Calculated properties

At the PBEsol level, a neutral vacancy on the zirconium sublattice in Hf3Zr2N5 in C2/m, monoclinic (30 atoms per supercell, pure elements as reference) (remark: doubtful: it relaxed to a cell whose proportions differ from the given one's by over 8%) shows a formation energy E_f of 3.33 eV.

At the PBEsol level, a neutral magnesium-on-scandium antisite in MgSc2Ga2 in P4/mbm, tetragonal (30 atoms per supercell, pure elements as reference) shows a formation energy E_f of 1.03 eV.

At the PBEsol level, a neutral S vacancy (site 1 of 2) in In3GaS6 in R3 (30-atom cell, from the pure elements) (remark: doubtful) shows a formation energy E_f of 1.61 eV.

At the r2SCAN+D3(BJ) level, a neutral vacancy on the zinc sublattice (site 3 of 4) in MgZn4O5 in Cm, monoclinic (30 atoms per supercell, pure elements as reference) (remark: doubtful: it includes the strain energy of another functional's geometry) shows a formation energy E_f of 6.35 eV.

According to MACE-MPA-0 (machine-learned potential), a neutral hydrogen interstitial defect in zinc-blende SiGe (32-atom supercell, Si-rich conditions) has a formation energy E_f of 0.91 eV.

At the AM05 level, a neutral H interstitial in Au2O3 in Fdd2 (30-atom cell, Au-rich) (remark: doubtful: it includes the strain energy of another functional's geometry) shows a formation energy E_f of -0.51 eV.

At the LAK level, a neutral Al-on-Ga antisite in GaAlN2 in P3m1 (under -2% of biaxial strain in the (0001) plane, 36-atom cell, from the pure elements) (remark: doubtful: it includes the strain energy of another functional's geometry) shows a formation energy E_f of -2.02 eV.

According to MACE-MPA-0+D3(BJ) (machine-learned potential), a neutral tellurium-on-selenium antisite (site 1 of 7) in Mo4Se7Te in P3m1, trigonal (36 atoms per supercell, pure elements as reference) has a formation energy E_f of 0.69 eV.

According to PBEsol, a neutral vacancy on the zinc sublattice (site 2 of 3) in BeZn3S3Se in P3m1, trigonal (32 atoms per supercell, pure elements as reference) has a formation energy E_f of 3.50 eV.

According to PBEsol, a neutral tellurium-on-platinum antisite in PdPtTe2 in P-3m1, trigonal (36 atoms per supercell, pure elements as reference) has a formation energy E_f of 1.87 eV.

According to revPBE, a neutral vacancy on the aluminum sublattice (site 2 of 2) in GaAl2Sb3 in P3m1, trigonal (24 atoms per supercell, pure elements as reference) (remark: doubtful: it includes the strain energy of another functional's geometry) has a formation energy E_f of 2.13 eV.

According to PET-OMat-S+D3(BJ) (machine-learned potential), a neutral S interstitial in ZrTiS4 in P-3m1 (under +1% of biaxial strain in the (0001) plane, 24-atom cell, from the pure elements) has a formation energy E_f of 0.87 eV.

According to r2SCAN+rVV10, a neutral vacancy on the vanadium sublattice in TiVS4 in P-3m1, trigonal ((0001) biaxial strain ε = -2.4%, 24-atom cell, relative to the pure elements) (remark: doubtful: it includes the strain energy of another functional's geometry) has a formation energy E_f of 5.15 eV.

At the MACE-MPA-0+D3(BJ) (machine-learned potential) level, a neutral vacancy on the selenium sublattice (site 2 of 6) in MgCd4ZnSe6 in Pm, monoclinic (24 atoms per supercell, pure elements as reference) shows a formation energy E_f of 2.57 eV.

At the SevenNet-l3i5 (machine-learned potential) level, a neutral vacancy on the oxygen sublattice in MgH4O2Cl2 in C2/m, monoclinic (36 atoms per supercell, pure elements as reference) shows a formation energy E_f of 3.53 eV.

According to MACE-MPA-0+D3(BJ) (machine-learned potential), a neutral vacancy on the hafnium sublattice in HfSnS4 in P-3m1, trigonal (24 atoms per supercell, pure elements as reference) has a formation energy E_f of 7.33 eV.

According to PET-MAD-S 1.6 (machine-learned potential), a neutral germanium-on-silicon antisite (site 1 of 2) in SnGeSiN4 in Pm, monoclinic (28 atoms per supercell, pure elements as reference) has a formation energy E_f of 2.45 eV.

At the MACE-MPA-0 (machine-learned potential) level, a neutral vacancy on the tellurium sublattice (next to 4 Zn) in CdHg2Zn2Te5 in Imm2, orthorhombic (30 atoms per supercell, pure elements as reference) shows a formation energy E_f of 2.93 eV.

According to PBEsol, a neutral Mg vacancy (site 1 of 3) in Mg5CdO6 in C2/m (24-atom cell, from the pure elements) has a formation energy E_f of 7.94 eV.

At the r²SCAN level, a neutral vacancy on the gallium sublattice in copper gallium sulfide in R-3m, rhombohedral (28 atoms per supercell, pure elements as reference) shows a formation energy E_f of 1.41 eV.

According to LDA, a neutral vacancy on the zirconium sublattice (site 1 of 2) in Zr4CrN5 in Immm, orthorhombic (30 atoms per supercell, pure elements as reference) (remark: doubtful: it includes the strain energy of another functional's geometry) has a formation energy E_f of 3.96 eV.

According to r²SCAN, a neutral Nb vacancy in Nb2C in P-3m1 (under -1% of biaxial strain in the (0001) plane, 27-atom cell, Nb-rich) has a formation energy E_f of 4.94 eV.

According to PBEsol, a neutral cobalt-on-terbium antisite in TbLaCo4 in F-43m, cubic (24 atoms per supercell, pure elements as reference) has a formation energy E_f of 1.97 eV.

At the PET-OMat-S+D3(BJ) (machine-learned potential) level, a neutral selenium-on-tungsten antisite (next to 6 Se) in WMoSe3Te in P3m1, trigonal (36 atoms per supercell, pure elements as reference) shows a formation energy E_f of 3.89 eV.